Calculated properties

Crystal & Symmetry & System & Theory & Remark & Result \\
\hline
triclinic Au7Sb3 & #2 & V_{Sb}[0] defect (8-fold site), 30-atom cell, Au-rich growth conditions & rev-vdW-DF2 & doubtful: it includes the strain energy of another functional's geometry & formation energy 0.9 eV \\
hexagonal CaLaRh4In2 & #187 & - & r2SCAN & - & density of states within about 0.4 eV of the Fermi level 0.639 states/eV per atom \\
cubic perovskite TlMnCl3 & #221 & Li_{i}[0] defect, 30-atom host supercell, chemical potentials taken from the elemental phases & MACE-MPA-0 (machine-learned potential) & - & formation energy -0.9 eV \\
monoclinic ordered Sn1.5Si0.5GeN4 & #8 & - & r2SCAN & - & hole mass (harmonic mean over directions) 0.784 m_e; shear modulus (Hill average) 130.5 GPa; Young's modulus (Hill average) 325.5 GPa; energy of mixing from Sn3Ge3N8 and Sn3Si3N8 in the Imm2 structure -7.636 meV/atom; Poisson's ratio (Hill average) 0.247; Vickers hardness (empirical estimate) 19.71 GPa \\
tetragonal TiSiSb & #129 & - & PBEsol & - & volume 17 Å³ per atom \\
orthorhombic ordered Sn0.25Si0.25Ge0.5 & #26 & (010) slab, 14.2 Å thick hydrogen-passivated film & vdW-DF2 & doubtful: it includes the strain energy of another functional's geometry & surface energy relative to the bulk and H2 molecules 0.370 J/m² \\
orthorhombic Mn5Co6Ge & #71 & - & PET-OMat-S (machine-learned potential) & - & volume 12 Å³ per atom \\
RuPt4Cu2Al & P4/mmm & neutral Al-on-Cu antisite (next to 4 Al and 8 Pt), 32-atom cell, from the pure elements & SOGGA & doubtful: it includes the strain energy of another functional's geometry & formation energy -1.6 eV \\
Ba2SnGe & Amm2 & (010) surface, 10.3 Å film & r2SCAN & - & density of states within about 0.2 eV of the Fermi level 0.690 states/eV per atom \\
orthorhombic Lu2S2Te & #71 & - & PET-OMat-S (machine-learned potential) & without LO-TO splitting & highest zone-center phonon 308 cm⁻¹ \\
cubic Co3CdN & #221 & O_{N} defect, O doping level: 12.5% & LDA & - & density of states within about 0.4 eV of the Fermi level 1.185 states/eV per atom; spin polarisation near the Fermi level -37.71 %; net spin moment of the cell 21.77 μB; largest spin moment on one atom 1.000 μB \\
trigonal Sn2Si9C & #156 & P_{Si} defect (site 6 of 9), 1/27 substitution & PBEsol & - & substitution energy 0.3 eV \\
hexagonal Mg4Zn3 & #176 & (0001) slab, film 6.9 angstroms in thickness & optPBE-vdW & - & work function 4.0 eV \\
Cu2Al3 & P-3m1 & Be substituting for Al (6-fold site), 1 in 18 & PBEsol & - & density of states within about 0.4 eV of the Fermi level 0.259 states/eV per atom \\
Ga4Se3S & Pmc21 & sheet, 2 layers & HISS+SOC & doubtful & electron affinity 3.6 eV \\
hexagonal Ti4GeN3 & #194 & - & LDA & doubtful: it includes the strain energy of another functional's geometry & formation energy -1.8 eV per atom \\
Sr4CaS5 & I4/mmm & - & PET-OMAD-S (machine-learned potential) & - & lowest optical phonon at the zone centre (negative if imaginary) 52.20 cm⁻¹ \\
orthorhombic YAl & #63 & (001) slab, film 11.0 angstroms in thickness & r2SCAN & - & work function 3.5 eV \\
MgCdZn3Te5 & Cm & (010) surface, 6.6 Å film & WC & doubtful: it includes the strain energy of another functional's geometry & surface energy 0.4 J/m² \\
L12 TiPt3 & #221 & Fe_{Ti} defect, 1/8 substitution & PET-OMat-S (machine-learned potential) & - & substitution energy 2.4 eV \\
tetragonal Hf3Cu & #123 & Mo_{Hf} defect (13-fold site), 1/24 substitution & r2SCAN+rVV10 & - & density of states within about 0.4 eV of the Fermi level 0.861 states/eV per atom \\
orthorhombic PbHg4Se5 & #44 & (100) slab, film 4.4 angstroms in thickness & LDA & - & electron affinity 3.8 eV \\
Ca3Ag2Al7 & R-3m & Pd substituting for Ag, 1 in 8 & AM05 & doubtful: it includes the strain energy of another functional's geometry & substitution energy -1.2 eV \\
CoNi2Zn & R-3m & (10-10) surface, 5.1 Å film & HSE06 & - & calculated band gap 0.0 eV \\